DFT results

AsPN2Cl4 (Cm), +1.5% uniaxial strain along [010]
functional: PBE+D3(BJ)
strain energy: 0.060 meV/atom
uniaxial stress (+ tensile, − compressive): 0.179 GPa

aluminium arsenide (AlAs), +1.5% [111] uniaxial strain, lateral dimensions fixed
functional: MACE-MPA-0 (machine-learned potential)
strain energy: 2.422 meV/atom
uniaxial stress (+ tensile, − compressive): 2.190 GPa

Na2LiAlH6 (Fm-3m), -2% uniaxial strain along [110]
functional: PBEsol
strain energy: 1.014 meV/atom
uniaxial stress (+ tensile, − compressive): -1.512 GPa

tetragonal ordered W0.5Mo0.5O3 (No. 85), -1.5% [100] uniaxial strain
functional: PBE
strain energy: 1.498 meV/atom
uniaxial stress (+ tensile, − compressive): -1.885 GPa

tetragonal Sc2Ru3Ni3C2 (No. 115), +1% equibiaxial strain in (001)
functional: MACE-MPA-0 (machine-learned potential)
strain energy: 2.751 meV/atom
average of the two in-plane principal stresses (tension taken as positive): 3.397 GPa

orthorhombic HFeSe2 (No. 58), +2.4% equibiaxial strain in (001)
functional: PET-OMat-S (machine-learned potential)
strain energy: 10.06 meV/atom
average of the two in-plane principal stresses (tension taken as positive): 4.273 GPa

ZrCl4 (P2/c), -1.5% uniaxial strain along [010]
functional: PBE+D3(BJ)
strain energy: 0.439 meV/atom
uniaxial stress (+ tensile, − compressive): -0.237 GPa

NiAs-type baria (No. 194), +0.5% equibiaxial strain in (0001)
functional: r²SCAN
strain energy: 0.528 meV/atom
average of the two in-plane principal stresses (tension taken as positive): 0.817 GPa

tetragonal In3SbP2 (No. 119), -1.5% equibiaxial strain in (110)
functional: PET-OMat-S (machine-learned potential)
strain energy: 3.004 meV/atom
average of the two in-plane principal stresses (tension taken as positive): -1.064 GPa

2H-WSe2 (P63/mmc), +3% biaxial strain in the (0001) plane
functional: GFN1-xTB (tight binding)
strain energy: 20.30 meV/atom
average of the two in-plane principal stresses (tension taken as positive): 5.464 GPa

orthorhombic PtPdSi2 (No. 31), +0.8% [100] uniaxial strain
functional: PET-MAD-S 1.6 (machine-learned potential)
strain energy: 0.342 meV/atom
uniaxial stress (+ tensile, − compressive): 0.921 GPa

trigonal Hg3SeTe2 (No. 156), -2.4% [0001] uniaxial strain
functional: PBEsol
strain energy: 3.369 meV/atom
uniaxial stress (+ tensile, − compressive): -1.301 GPa